Relaxed structures from a DFT study of interstitial H near the interface of Al2O3 on Al0.25Ga0.75N(0001)

They can include metastable forms and reference structures, such as a clean host or a free molecule. Learned potentials proposed many of the starting structures, and made any amorphous part.

A periodic cell (Al142Ga112H9N150O158, net moment 1 μB), relaxed in HSE06:
571
Lattice="11.037 11.47 0 -11.92 11.47 0 -0.3357 -0.4538 23.5157" pbc="T T T"
N -8.417 12.371 0.011
N 3.051 12.357 0.018
N 5.136 14.651 0.049
N 2.548 3.992 0.094
N -0.522 4.792 0.108
N -3.634 5.496 0.072
N 0.802 10.093 0.067
N -6.327 14.658 0.054
N 2.093 15.469 0.125
N -0.956 16.267 0.13
N -4.056 16.97 0.096
N 0.365 21.554 0.087
N 0.361 1.68 0.202
N 4.717 6.298 0.223
N -4.555 8.596 0.188
N 6.923 8.595 0.196
N -0.078 13.153 0.213
N -3.172 13.872 0.182
N 8.283 13.871 0.162
N 4.271 17.763 0.209
N 1.74 7.082 0.279
N -1.434 7.841 0.318
N -7.527 9.334 0.258
N 3.947 9.333 0.257
N -2.361 10.92 0.332
N 9.115 10.923 0.337
N -5.376 11.639 0.325
N 6.094 11.635 0.325
N 1.299 18.553 0.294
N -1.871 19.314 0.343
Ga -0.998 3.006 0.748
Al -6.737 12.932 0.732
Al 4.732 12.93 0.73
Ga -9.735 13.652 0.719
Ga 1.747 13.651 0.73
Ga -4.548 15.194 0.707
Ga 6.907 15.191 0.691
Ga 1.231 5.248 0.786
Ga -1.902 5.997 0.802
Ga -4.938 6.766 0.78
Ga 0.357 8.351 0.849
Ga -8.907 10.632 0.758
Ga 2.565 10.627 0.762
Ga -0.521 11.341 0.813
Ga -1.425 14.481 0.773
Ga -7.597 15.941 0.77
Ga 3.881 15.938 0.771
Ga 0.791 16.727 0.815
Ga -2.332 17.473 0.827
Ga -5.372 18.236 0.792
Ga -0.961 22.808 0.811
Al 3.488 7.579 0.853
Ga -2.807 9.09 0.897
Ga 8.67 9.094 0.906
Al -5.809 9.84 0.862
Al 5.665 9.838 0.866
Al -3.628 12.19 0.891
Al 7.842 12.19 0.887
Al 3.049 19.048 0.853
Ga -0.08 19.821 0.871
N -0.964 2.971 2.704
N 4.315 4.491 2.728
N 1.241 5.301 2.746
N -4.958 6.801 2.737
N 6.523 6.8 2.747
N 3.396 7.563 2.739
N -5.818 9.894 2.75
N -8.925 10.674 2.722
N 2.548 10.67 2.723
N -6.748 12.868 2.675
N 4.726 12.865 2.676
N -9.766 13.642 2.697
N 1.712 13.641 2.706
N -1.4 14.443 2.723
N -4.52 15.198 2.701
N 6.953 15.198 2.691
N 3.872 15.963 2.731
N 2.957 19.034 2.74
N -1.867 6.014 2.759
N 0.391 8.307 2.791
N -2.754 9.09 2.815
N 8.723 9.091 2.824
N 5.656 9.891 2.752
N -0.531 11.372 2.756
N 10.947 11.372 2.755
N -3.677 12.154 2.769
N 7.797 12.154 2.765
N 0.801 16.774 2.768
N -2.304 17.484 2.78
N -0.047 19.778 2.809
Ga 0.365 1.7 3.35
Ga 2.548 3.977 3.342
Ga -7.61 9.37 3.347
Ga 3.864 9.368 3.349
Al -5.417 11.655 3.341
Al 6.057 11.654 3.338
Al -8.477 12.405 3.335
Al 2.999 12.402 3.338
Ga 8.292 13.948 3.35
Ga -6.282 14.666 3.324
Ga 5.194 14.665 3.32
Ga 2.108 15.447 3.35
Ga -0.528 4.748 3.372
Ga -3.648 5.505 3.353
Ga 4.751 6.285 3.353
Al 1.679 7.043 3.37
Ga -1.411 7.806 3.379
Ga -4.526 8.581 3.404
Ga 6.95 8.58 3.409
Ga 0.807 10.115 3.397
Ga -2.316 10.888 3.395
Ga 9.162 10.891 3.393
Ga -0.075 13.167 3.362
Ga -3.183 13.946 3.361
Ga -0.966 16.22 3.393
Ga -4.087 16.975 3.366
Ga 4.311 17.756 3.353
Al 1.243 18.516 3.383
Ga -1.851 19.278 3.391
Ga 0.369 21.589 3.398
N 6.075 11.649 5.24
N -5.4 11.65 5.243
N 0.312 1.723 5.309
N -2.699 2.477 5.31
N 2.542 3.977 5.295
N -0.553 4.707 5.334
N -3.67 5.546 5.308
N -6.686 6.316 5.312
N 4.792 6.314 5.312
N 1.662 7.035 5.271
N -1.445 7.839 5.331
N -7.639 9.389 5.299
N 3.836 9.387 5.301
N -10.652 10.128 5.344
N 0.822 10.127 5.344
N -2.308 10.839 5.348
N 9.171 10.839 5.346
N -8.516 12.37 5.254
N 2.959 12.367 5.256
N -0.13 13.191 5.319
N -3.138 13.947 5.321
N -6.277 14.686 5.282
N 5.199 14.685 5.279
N 2.1 15.446 5.302
N -4.11 17.014 5.32
N 1.224 18.506 5.281
N -1.886 19.308 5.34
N -4.492 8.564 5.356
N 6.985 8.562 5.36
N -0.992 16.177 5.351
Ga 2.095 2.193 5.94
Al -0.977 2.959 5.938
Ga -4.067 3.735 5.91
Ga 4.317 4.507 5.89
Ga 1.22 5.254 5.944
Ga -1.876 6.027 5.913
Al -4.95 6.807 5.906
Al 6.527 6.805 5.912
Ga -8.05 7.585 5.917
Ga 3.426 7.581 5.913
Ga 0.345 8.327 5.933
Al -2.745 9.086 5.929
Al 8.732 9.084 5.929
Ga -5.848 9.87 5.914
Ga 5.628 9.869 5.912
Al -8.926 10.634 5.921
Al 2.548 10.632 5.923
Ga -3.636 12.15 5.927
Ga 7.84 12.151 5.917
Ga -6.745 12.901 5.901
Ga 4.73 12.9 5.897
Ga 1.653 13.663 5.947
Ga -4.507 15.204 5.921
Ga 3.876 15.978 5.89
Ga -2.316 17.496 5.926
Ga -0.094 19.798 5.936
Ga -0.09 -0.08 5.956
Ga -0.533 11.388 5.963
Al -1.417 14.428 5.951
Ga 0.781 16.725 5.955
N -0.984 2.905 7.85
N 4.266 4.495 7.831
N -4.948 6.81 7.795
N 6.527 6.805 7.801
N -2.728 9.1 7.826
N 8.749 9.094 7.825
N -8.91 10.61 7.822
N 2.563 10.608 7.825
N 4.712 12.917 7.848
N 3.823 15.97 7.831
N -0.058 -0.052 7.914
N 2.055 2.229 7.92
N -4.047 3.703 7.863
N 1.248 5.228 7.921
N -1.864 6.014 7.855
N -8.048 7.627 7.872
N 3.429 7.622 7.869
N 0.345 8.317 7.883
N -5.895 9.879 7.864
N 5.58 9.876 7.86
N -0.502 11.42 7.922
N -3.638 12.177 7.887
N 7.837 12.175 7.876
N -6.762 12.919 7.853
N 1.613 13.7 7.925
N -1.425 14.377 7.863
N -4.488 15.171 7.875
N 0.807 16.699 7.931
N -2.304 17.482 7.868
N -0.094 19.786 7.886
Al -2.738 2.45 8.444
Ga -6.723 6.302 8.411
Ga 4.752 6.295 8.417
Ga -4.519 8.62 8.436
Ga 6.956 8.617 8.432
Ga -6.298 14.708 8.444
Ga 5.179 14.707 8.431
Al 0.326 1.689 8.531
Al 2.568 3.972 8.473
Ga -0.577 4.72 8.491
Ga -3.64 5.525 8.459
Ga 1.675 7.055 8.502
Ga -1.424 7.794 8.501
Al -7.623 9.382 8.471
Al 3.852 9.379 8.466
Ga -10.666 10.095 8.527
Ga 0.806 10.096 8.535
Ga -2.287 10.887 8.499
Ga 9.191 10.883 8.483
Ga -5.422 11.665 8.502
Ga 6.052 11.664 8.494
Ga -8.525 12.393 8.505
Ga 2.949 12.393 8.509
Al -0.115 13.161 8.544
Al -3.175 13.921 8.462
Al 2.126 15.442 8.479
Ga -1.015 16.189 8.508
Ga -4.081 16.993 8.468
Ga 1.236 18.526 8.51
Ga -1.862 19.264 8.505
N -2.717 2.47 10.326
N -6.712 6.283 10.331
N 4.76 6.272 10.341
N -3.152 13.944 10.345
N 2.642 3.983 10.385
N -3.672 5.538 10.409
N -1.421 7.76 10.45
N -4.542 8.7 10.371
N 6.931 8.695 10.367
N -7.628 9.42 10.374
N 3.847 9.415 10.365
N -2.268 10.884 10.447
N 9.209 10.874 10.425
N -6.327 14.744 10.383
N 5.15 14.743 10.367
N 2.203 15.453 10.39
N -4.112 17.006 10.418
N 0.295 1.68 10.483
N -0.612 4.699 10.459
N 1.687 7.031 10.476
N -10.619 10.045 10.491
N 0.846 10.046 10.501
N -5.465 11.679 10.466
N 6.007 11.677 10.456
N -8.555 12.365 10.475
N 2.917 12.364 10.479
N -0.146 13.154 10.494
N -1.048 16.17 10.48
N 1.25 18.502 10.485
N -1.857 19.229 10.453
Ga -4.087 3.718 10.9
Ga 1.222 5.204 10.875
Ga 6.498 6.864 10.95
Ga -4.524 15.188 10.922
Ga 0.789 16.673 10.895
Ga 2.079 2.23 11.047
Al -1.036 2.933 11.012
Al 4.368 4.558 10.999
Ga -4.977 6.867 10.955
Ga -7.985 7.599 10.972
Ga 3.488 7.598 10.967
Ga -2.734 9.108 10.999
Ga 8.74 9.102 10.989
Al -5.884 9.909 10.985
Al 5.589 9.907 10.978
Ga 7.835 12.153 11.031
Ga -6.802 12.986 11.033
Ga 4.671 12.989 11.025
Al -1.47 14.404 11.045
Al 3.933 16.036 10.98
Ga 0.334 8.258 11.143
Al -8.927 10.613 11.116
Al 2.547 10.605 11.111
Ga -3.642 12.16 11.054
Ga 1.634 13.704 11.066
Ga -0.103 19.732 11.149
Ga -1.946 6.01 11.167
Ga -11.988 11.274 11.153
Ga -0.505 11.29 11.181
Ga -2.385 17.48 11.174
H -3.608 12.185 12.594
H 7.888 12.153 12.563
O 1.122 4.996 12.706
O -4.869 7.346 12.72
O 6.589 7.326 12.718
O -6.138 9.902 12.729
O 5.337 9.894 12.72
O 6.864 14.847 12.733
O 4.278 16.243 12.744
O 0.716 16.463 12.725
O -1.102 2.993 12.835
O -7.601 7.48 12.774
O 3.869 7.481 12.771
O -2.408 8.962 12.822
O 4.27 13.513 12.84
O -4.608 14.835 12.754
O -7.23 16.208 12.782
O -2.871 20.405 12.809
O -8.885 10.838 12.929
O 2.591 10.795 12.911
O -7.197 13.481 12.857
O -1.533 14.45 12.87
O -0.685 22.119 12.935
O 1.882 2.432 12.964
O -2.472 6.111 13.004
O 0.231 7.883 13.046
O -0.242 10.732 12.986
O 1.414 13.901 12.984
O -2.921 17.569 13.012
O -0.209 19.34 13.056
Al -3.774 19.095 13.55
Al 0.498 3.542 13.604
Al -3.312 7.646 13.56
Al -6.249 14.838 13.647
Al 5.222 14.872 13.618
Al -2.751 2.871 13.715
Al -6.147 8.275 13.692
Al 5.324 8.28 13.689
Al 0.052 15.037 13.669
Al 3.975 6.049 13.8
Al 0.817 6.373 13.78
Al -7.301 10.709 13.831
Al 4.166 10.711 13.815
Al -3.184 14.318 13.752
Al 3.535 17.508 13.803
Al 0.388 17.838 13.793
Al -0.903 9.205 13.943
Al -1.37 20.637 13.931
Al -8.614 13.615 13.996
Al 2.86 13.646 13.986
Al -10.405 11.172 14.149
Al 1.127 11.171 14.196
O 8.152 12.747 14.533
O -0.378 5.395 14.62
O 2.392 6.166 14.645
O -3.249 12.74 14.617
O -0.812 16.813 14.594
O 6.961 8.539 14.744
O 1.957 17.66 14.661
O 0.281 0.88 14.823
Al -2.151 5.704 14.802
O -4.515 8.555 14.754
O -6.435 11.883 14.838
O 5.05 11.881 14.797
O 3.679 15.024 14.841
Al -2.592 17.17 14.809
O -6.37 6.767 14.907
O 5.094 6.775 14.913
O -7.23 9.289 14.862
O 4.25 9.298 14.861
O -7.772 14.924 14.912
O -2.472 3.949 15.033
O -1.908 7.605 14.995
O 2.609 12.19 15.012
O -2.319 19.073 14.987
O 0.738 9.661 15.126
O -2.006 10.196 15.116
O 9.446 10.186 15.075
Al 9.614 11.914 15.148
O -8.923 12.215 15.085
O -0.028 12.275 15.059
O -5.223 14.367 15.083
O 6.211 14.4 15.08
O -2.903 15.417 15.056
O 0.285 21.193 15.154
O 0.822 3.379 15.329
Al -1.771 11.919 15.261
Al -4.893 12.544 15.428
Al 6.552 12.566 15.404
O 0.396 14.818 15.4
O -3.956 5.852 15.541
O -4.41 17.311 15.534
Al -3.47 9.53 15.838
Al 7.996 9.526 15.825
Al -4.973 7.234 16.009
Al 6.503 7.229 16.006
Al -3.991 4.139 16.177
Al -4.424 15.599 16.187
Al 0.395 1.942 16.336
Al -0.108 4.737 16.337
Al 4.032 12.229 16.347
Al -0.563 16.202 16.328
Al 2.354 6.349 16.417
O -4.227 11 16.391
O 7.243 11 16.356
Al -7.4 12.254 16.409
Al 1.892 17.844 16.434
O -1.283 1.329 16.646
Al -7.463 9.024 16.551
Al 4.023 9.027 16.551
Al 0.097 13.396 16.554
Al 3.897 15.347 16.585
O -8.999 8.133 16.734
O 2.503 8.103 16.717
Al -7.602 15.287 16.653
O -1.723 5.67 16.816
Al 0.98 9.114 16.772
H -9.775 12.101 16.807
O -1.627 12.755 16.781
O -2.18 17.159 16.803
Al 0.539 20.668 16.811
O 0.756 6.114 16.91
Al -1.847 7.455 16.921
O 0.284 17.6 16.881
Al -2.265 18.946 16.921
O -3.502 8.17 16.988
O -5.762 12.81 17.04
O 5.687 12.791 17.014
O -3.934 19.638 16.973
O 3.368 13.751 17.14
O -6.185 7.937 17.217
O 5.306 7.947 17.221
O -5.996 15.861 17.241
O 5.481 15.888 17.235
O 3.283 5.136 17.291
O -0.678 8.762 17.302
O -7.542 10.657 17.286
O 3.935 10.66 17.288
O -8.13 13.713 17.319
O 2.822 16.609 17.29
O -1.12 20.271 17.314
O -10.532 12.289 17.378
O -0.128 3.326 17.526
O -0.657 14.876 17.554
O -2.989 3.697 17.652
O -3.434 15.178 17.678
Al -1.899 2.36 17.925
Al -4.754 11.743 17.925
Al 6.7 11.727 17.888
O 1.054 12.796 17.994
Al -2.316 13.855 17.958
O -9.924 9.835 18.427
O 1.557 9.807 18.361
Al -2.38 5.216 18.564
O 8.029 12.529 18.608
Al -2.819 16.72 18.558
O -3.436 12.564 18.652
Al 2.839 13.717 18.825
O -2.188 18.561 18.847
O -1.755 7.081 18.855
Al -6.417 7.576 18.943
Al 5.067 7.592 18.947
Al -1.194 9.214 18.975
Al -5.972 16.048 19.049
Al -1.62 20.718 18.988
O -5.583 10.688 19.071
O 5.892 10.689 19.068
Al 1.076 11.392 19.099
Al -8.439 13.772 19.122
Al 5.449 16.012 19.055
O 2.192 3.609 19.23
Al 2.931 5.264 19.236
O -2.795 10.012 19.218
O 8.685 10.008 19.238
Al -7.409 10.542 19.204
Al 4.073 10.569 19.207
O -0.635 10.925 19.183
Al -10.427 11.491 19.16
O 1.666 15.065 19.215
Al 2.476 16.701 19.244
O -1.091 22.431 19.214
O 4.674 5.919 19.302
O -7.744 8.716 19.26
O 3.733 8.732 19.259
Al -0.164 14.828 19.335
O 4.207 17.383 19.309
Al 0.338 3.254 19.354
O 1.693 6.582 19.363
O -8.509 11.98 19.436
O 1.237 18.041 19.356
O -1.004 2.075 19.458
O -0.794 4.802 19.46
Al 1.932 8.378 19.531
O 2.95 11.999 19.464
O -1.375 13.534 19.486
O 4.353 14.657 19.539
O -1.264 16.308 19.501
Al 1.489 19.849 19.538
O -3.945 5.1 19.578
Al -2.076 11.861 19.57
Al 9.368 11.865 19.58
O -6.954 14.672 19.619
O -4.359 16.608 19.595
Al -0.179 6.545 19.669
Al -4.373 9.597 19.723
Al 7.103 9.608 19.735
Al -0.626 18.043 19.693
O -4.993 8.009 19.808
O 6.489 8.018 19.817
O 0.108 8.419 19.952
O -0.341 19.894 19.972
O 1.138 11.127 21.018
O -10.314 11.058 21.071
O 0.552 3.529 21.22
O 3.064 5.049 21.178
O -7.503 10.515 21.184
O 3.975 10.531 21.185
O 6.267 13.472 21.233
O 0.107 14.988 21.223
O 2.598 16.509 21.177
O 2.04 8.597 21.348
O -2.609 11.992 21.303
O 8.823 11.996 21.301
O -5.164 13.444 21.289
O -8.457 13.675 21.342
O -0.68 6.271 21.433
O -9.434 8.537 21.364
O 2.961 13.671 21.428
Al 4.781 14.326 21.426
O 5.346 16.148 21.429
O -2.548 3.765 21.481
Al -3.893 5.041 21.515
O -4.245 9.671 21.493
O 7.222 9.68 21.506
Al -8.747 11.827 21.549
Al -6.608 14.349 21.506
O -2.972 15.241 21.498
O -6.095 16.181 21.487
Al -4.307 16.53 21.544
O -1.111 17.754 21.463
O -3.469 6.839 21.606
O -6.657 7.554 21.605
O 4.817 7.565 21.606
O -1.458 9.191 21.626
Al 0.467 9.521 21.632
Al 2.735 11.845 21.55
O -3.9 18.325 21.624
Al 2.252 3.55 21.713
Al -0.886 4.455 21.696
Al -1.316 15.936 21.726
O -1.9 20.664 21.65
Al 0.039 20.959 21.656
Al -4.859 7.99 21.757
Al 6.62 7.996 21.766
Al -3.547 13.507 21.805
Al 7.882 13.512 21.784
Al 1.798 15.025 21.756
Al 4.476 5.82 21.873
Al -7.817 8.911 21.905
Al 3.662 8.926 21.905
Al 4.022 17.281 21.855
Al -1.853 7.449 22.005
Al -2.733 10.387 22.028
Al 8.741 10.391 22.033
Al -2.288 18.93 22.032
H 0.027 1.203 22.698
H -0.424 12.681 22.71
H 1.38 6.656 22.775
H -5.68 11.17 22.817
H 5.79 11.161 22.817
H 0.933 18.128 22.79
